Task: estimate the HSE result for Ag₃SiTe₄ in I-42m.
Answer: computed band gap 0.0 eV

Q: What does HSE12s give for InAl₂NP₂ in Imm2?
A: The computed band gap is 1.8 eV.